First-principles data

According to ωB97M-V//ωB97X-D3(BJ), the gas-phase reaction Sn(SH)⁺ → Sn + SH⁺ (remark: not checked against measurements; an atom's spin-orbit lowering may be too small) has a dissociation energy at 0 K of 6.35 eV. According to ωB97M-V//ωB97X-D3(BJ), the gas-phase dissociation MoCl3(PMe3)⁻ → MoCl3⁻ + PMe3 (remark: not checked against measurements) has a dissociation energy at 0 K of 1.18 eV. According to ωB97M-V//ωB97X-D3(BJ), loss of I⁺ from gas-phase BFI⁺ leaving neutral BF (remark: not checked against measurements) has a dissociation energy at 0 K of 4.08 eV. At the ωB97M-V//ωB97X-D3(BJ) level, gas-phase formation of OH⁻ from Ba(OH)⁻ by loss of atomic Ba (remark: not checked against measurements) shows a dissociation energy at 0 K of 3.35 eV. At the ωB97M-V//ωB97X-D3(BJ) level, the gas-phase dissociation HfCl3(SMe)⁻ → HfCl2(SMe)⁻ + Cl (remark: not checked against measurements; a ground state's spin is unsure) shows a dissociation energy at 0 K of 5.25 eV. According to ωB97M-V//ωB97X-D3(BJ), the gas-phase dissociation MoCp2(OH)2⁻ (rearranged) → MoCp(OH)2 + Cp⁻ (remark: not checked against measurements; a ground state's spin is unsure) has a dissociation energy at 0 K of 1.29 eV. At the ωB97M-V//ωB97X-D3(BJ) level, the gas-phase dissociation Ni(MeCp)(OH)⁻ → Ni(OH) + MeCp⁻ (remark: not checked against measurements; the double hybrid and the other functionals disagree) shows a dissociation energy at 0 K of 2.77 eV. According to ωB97M-V//ωB97X-D3(BJ), the gas-phase dissociation WOF4(NHMe2)⁻ → WOF3(NHMe2)⁻ + F (remark: not checked against measurements; a ground state's spin is unsure) has a dissociation energy at 0 K of 5.98 eV. According to ωB97M-V//ωB97X-D3(BJ), the gas-phase dissociation InMe2(OCH2CF3)⁻ → InMe(OCH2CF3)⁻ + CH3 (remark: not checked against measurements) has a dissociation energy at 0 K of 1.39 eV. According to ωB97M-V//ωB97X-D3(BJ), the breakup of free Nb(NH<sub>2</sub>)<sub>4</sub>⁺ into the NH<sub>2</sub>⁺ fragment ion and its neutral partner Nb(NH<sub>2</sub>)<sub>3</sub> (remark: not checked against measurements) has a dissociation energy at 0 K of 9.37 eV. At the ωB97M-V//ωB97X-D3(BJ) level, the gas-phase dissociation nPrSH⁻ (in loosely held pieces) → CH2CH2SH + CH3⁻ (parent molecule: 1-propanethiol) (remark: not checked against measurements; the ion is at best metastable) shows a dissociation energy at 0 K of 3.05 eV. According to ωB97M-V//ωB97X-D3(BJ), the gas-phase dissociation WCp2H2⁻ → WCpH2 + Cp⁻ (remark: not checked against measurements; a ground state's spin is unsure; the ion is at best metastable) has a dissociation energy at 0 K of 2.82 eV. At the ωB97M-V//ωB97X-D3(BJ) level, the gas-phase dissociation TiCl2(OH)2⁻ → TiCl2(OH)⁻ + OH (remark: not checked against measurements; unsure, as CCSD(T) disagrees; a structure keeps a stray imaginary mode) shows a dissociation energy at 0 K of 4.77 eV. According to ωB97M-V//ωB97X-D3(BJ), the gas-phase dissociation Zn(SMe)2⁻ → Zn(SMe)⁻ + SMe (remark: not checked against measurements) has a dissociation energy at 0 K of 2.20 eV. At the ωB97M-V//ωB97X-D3(BJ) level, the gas-phase dissociation AlBr3(OMe2)⁻ (in loosely held pieces) → AlBr2(OMe2)⁻ + Br (remark: not checked against measurements) shows a dissociation energy at 0 K of 3.03 eV. At the ωB97M-V//ωB97X-D3(BJ) level, the gas-phase dissociation of the loosely bound RuCl2(CO)4⁻ complex into RuCl(CO)4⁻ and Cl (remark: not checked against measurements) shows a dissociation energy at 0 K of 2.25 eV. According to ωB97M-V//ωB97X-D3(BJ), the gas-phase dissociation RuOCl3⁻ → RuOCl2 + Cl⁻ (remark: not checked against measurements; a ground state's spin is unsure) has a dissociation energy at 0 K of 2.65 eV. According to ωB97M-V//ωB97X-D3(BJ), the gas-phase dissociation HOCO⁺ → CO2 + H⁺ (parent molecule: hydroxyformyl radical) (remark: not checked against measurements) has a dissociation energy at 0 K of 5.46 eV. According to ωB97M-V//ωB97X-D3(BJ), the gas-phase dissociation HiPr-fmd⁺ → (CH3)2CHNHCHNC(CH3)2⁺ + H (parent molecule: N,N'-diisopropylformamidine) (remark: not checked against measurements) has a dissociation energy at 0 K of 0.93 eV. According to ωB97M-V//ωB97X-D3(BJ), the gas-phase dissociation InHEt2⁻ → InHEt⁻ + C2H5 (remark: not checked against measurements) has a dissociation energy at 0 K of 1.53 eV. According to ωB97M-V//ωB97X-D3(BJ), the gas-phase dissociation Ti(SiMe3)Cl3⁻ → TiCl3 + SiMe3⁻ (remark: not checked against measurements) has a dissociation energy at 0 K of 3.38 eV. According to ωB97M-V//ωB97X-D3(BJ), the gas-phase dissociation IrBr3⁻ → IrBr2⁻ + Br (remark: not checked against measurements; a ground state's spin is unsure) has a dissociation energy at 0 K of 2.21 eV. At the ωB97M-V//ωB97X-D3(BJ) level, the gas-phase dissociation AlHBr⁺ → AlH + Br⁺ (remark: not checked against measurements) shows a dissociation energy at 0 K of 7.27 eV. At the ωB97M-V//ωB97X-D3(BJ) level, the WF<sub>4</sub>⁺ + Cl dissociation pathway of isolated WF<sub>4</sub>Cl⁺ (remark: not checked against measurements) shows a dissociation energy at 0 K of 3.23 eV.